Computed values

compound	symmetry	system	functional	remark	result
amorphous In-Ga-Zn-O (In:Ga:Zn = 1:1:4)	-	Ga atom (bonded to 5 O; 3.70 Å from the defect) at interstitial H (charge -1; as H on metal; nearest metals Zn at 1.8 Å, Ga at 1.8 Å, Zn at 2.2 Å, Zn at 2.5 Å and Zn at 2.7 Å)	r2SCAN meta-GGA	such values missed their lab check; a learned potential made the glass; usually not the lowest form at this charge	⁷¹Ga C_Q -10.2 MHz; quadrupolar asymmetry parameter ηQ 0.17
the reaction Hf(CH3NCH2)(N(CH3)2)2(Cp)* → Hf(N(CH3)2)2(Cp)* + CH3NCH2* on Si-terminated HfSi(210) (axes b < c < a)	-	-	harmonic transition-state theory on optB88-vdW//rev-vdW-DF2	the same calculation in rev-vdW-DF2 missed its lab check on barriers; no saddle was found on the path	base-10 logarithm of the forward reaction rate constant in s⁻¹ at 200 °C 11.1; base-10 logarithm of the forward reaction rate constant in s⁻¹ at 300 °C 11.7; base-10 logarithm of the forward reaction rate constant in s⁻¹ at 400 °C 12.1; log10 of the reverse rate coefficient in s⁻¹ per surface site at 300 °C, for unit coverages of the reacting species 4.6
AlN	P6_3mc, #186	sulfur on the nitrogen sublattice at a threading mixed dislocation with b = 1/3⟨11-23⟩, Burgers vector 1/3⟨11-23⟩, line along [0001], glide plane (1-100), lowest core structure found, one defect per 10.0 Å of line	r2SCAN meta-GGA	not checked against measurements	charge transition level ε(+1/0) at the dislocation core, relative to the bulk VBM 2.05 eV; charge transition level ε(0/-1) at the dislocation core, relative to the bulk VBM 2.76 eV
rutile GeO2 (P42/mnm) with Ta at 6.25% of the Ge positions and a dopant density of 2.2 × 10²¹ /cm³	-	periodic array of neutral dopants, at the undoped r2SCAN lattice, no spin-orbit coupling	r2SCAN meta-GGA	not checked against measurements; dopant states pin the Fermi level, so the carrier count is an estimate	EF relative to the CB edge (undoped host, rigid bands, equal number of added electrons) 0.397 eV; rigid-band density of states at the Fermi level of the undoped host at the same electron concentration 7.5e+20 per eV per cm³